Computed values

We ran r2SCAN on ScAl3N4 in Cm (remark: signs depend on the cell's orientation) and found that its electro-optic coefficient r33 is 0.49 pm/V.

When orthorhombic BeMgTe₂ in #31 is calculated with r²SCAN and r²SCAN+rVV10 (remark: signs depend on the cell's orientation), the electro-optic coefficient r51 is 0.09 pm/V and the electro-optic coefficient r13 is 0.09 pm/V.

When tetragonal ordered BeTe₀.₆Se₀.₄ in #119 is calculated with r2SCAN (remark: signs depend on the cell's orientation), the electro-optic coefficient r51 is -0.32 pm/V and the electro-optic coefficient r13 is -0.24 pm/V.

We ran r²SCAN and r²SCAN+rVV10 on tetragonal BiAl₂P in #122 (remark: signs depend on the cell's orientation) and found that its electro-optic coefficient r41 is 0.89 pm/V and its electro-optic coefficient r63 is 0.64 pm/V.